DFT results

compound  space group  system  theory  remark  result
Sc2PtCuAl4  Amm2  -  DFT-HSE06  doubtful: it includes the strain energy of another functional's geometry  E_form -0.81 eV/atom
NiCoO2  R-3m  +3.6% biaxial strain in the (0001) plane, other dimensions held  r2SCAN-L  -  DOS within ~0.2 eV of E_F 0.326 states/eV per atom; ⟨v_F⟩ 2.750 10⁵ m/s; E(ε) − E(0) 27.42 meV per atom; average of the two in-plane principal stresses (tension taken as positive) 12.37 GPa
Mo3S4SeTe  Cm  -  revTPSS  -  calculated energy gap 0.83 eV
CaTi2O4-type MgAl2O4  -  -  AM05  -  calculated lowest direct bandgap 5.220 eV
MgAg2SnTe4  I-42m  -  DFT-PBEsol  without LO-TO splitting  maximum zone-center phonon frequency (no LO-TO splitting) 246 cm⁻¹
LaCuSn3  I4mm  -  vdW-DF-cx  -  DOS within ~0.2 eV of E_F 0.474 states/eV per atom
Ta4C3O  Pm-3m  -  DFT (LDA)  doubtful: it includes the strain energy of another functional's geometry  mixing energy relative to TaC and TaO in the Fm-3m structure -46.81 meV per atom
YGaCO  P63mc  -  DFT-HSE06  -  Debye temperature from elastic constants 582.3 K
LaHBr2  P63/mmc  -  HSE06+D3(BJ)  -  E_form -1.97 eV/atom
K4Ca4Bi3As  I4mm  -  DFT-r2SCAN  -  max. Γ phonon freq. (computed cell) 230.8 cm⁻¹; mixing energy relative to KCaAs and KCaBi in the P4/nmm structure 6.956 meV per atom
AuPd2Zn  I4/mmm  -  DFT-r2SCAN  -  DOS within ~0.2 eV of E_F 0.248 states/eV per atom; ⟨v_F⟩ 9.346 10⁵ m/s; polarization-averaged intraband plasma energy 6.182 eV; ab-plane unscreened plasma frequency 5.678 eV; Drude plasma energy ħω_p along the c axis 7.084 eV; ⟨ρλ⟩ (orientational average) 12.51 10⁻¹⁶ Ω m²
NbIrNiAl  F-43m  -  RPA@PBEsol  doubtful: it includes the strain energy of another functional's geometry  E_form -0.55 eV/atom
Hf2CrN3  Immm  -  AM05  -  total magnetic moment per atom 0.38 Bohr magnetons per atom
Sc2TiZn3  Cmmm  -  PBEsol+SOC  -  DOS within ~0.2 eV of E_F 0.948 states/eV per atom; largest local spin magnetic moment μ_spin 0.487 μB; maximum absolute m_orb over all atomic sites 0.010 μB
ScInSe3  P21/m  -  rev-vdW-DF2  -  directional harmonic mean hole mass ⟨1/m_h*⟩⁻¹ 0.374 m_e
Cs2RuBr5Cl  I4mm  -  DFT-HSE06  -  E_form -1.26 eV/atom
TiNbPtAl5  Pmm2  -  PET-OMat-S (machine-learned potential)  -  E_form -0.53 eV/atom
SnPb2CGe2  I-4m2  +1.8% shear strain between [001] and [110]  DFT-HSE06  -  lowest zone-centre optic mode frequency (negative when imaginary) 40.91 cm⁻¹
AgAl7  Cmmm  -  DFT-PBEsol  -  volume 16.3 Å^3/atom
V4NiGaC2  P-6m2  -  vdW-DF-cx  doubtful: it includes the strain energy of another functional's geometry  E_form -0.50 eV/atom
PdAu  R-3m  -  DFT-r2SCAN  doubtful: two programs disagree under PBEsol  volume 16.2 Å^3/atom
Au3In2GaO6  C2/m  -  DFT-PBEsol  -  E_form -1.06 eV/atom
TiSiO4  Cmmm  -  EV93  -  directional harmonic mean hole mass ⟨1/m_h*⟩⁻¹ 1.892 m_e
VCo3S4  P-43m  on the lattice of VCo3Se4  DFT (LDA)  without LO-TO splitting  maximum zone-center phonon frequency (no LO-TO splitting) 483 cm⁻¹